First-principles data

Task: estimate the HSE result for a random substitutional alloy of Ca0.083Sr0.917Ta2O6 (Pnma).
Answer: theoretical band gap Eg 4.88 eV

Q: What does r²SCAN give for the Ti2MoSn (001) surface (P4/mmm) (half a plane of Sn termination above Ti)?
A: The work function φ is 4.80 eV.